According to r²SCAN on HSE06 geometries, C on O's site next to a vacancy of O in α-Al2O3 (R-3c) (charge +1, spin 1/2, about C1 symmetry, nucleus: Al with 5 O at 1.84 to 2.06 Å and 1 C at 2.08 Å, 2.08 Å from the atom with the most spin) has a ²⁷Al CQ of -6.04 MHz and a site spin magnetisation (Voronoi-cell integration) of 0.041 electrons.
At the PBEsol on HSE06 geometries level, interstitial C in wurtzite AlN (P63mc) (charge +1, spin 1/2, about Cs symmetry, nucleus: Al with 4 N at 1.86 to 1.90 Å, 4.46 Å from the atom with the most spin, mean of 2 alike) (remark: the sign means little, as η is near 1) shows a ²⁷Al CQ of -2.45 MHz.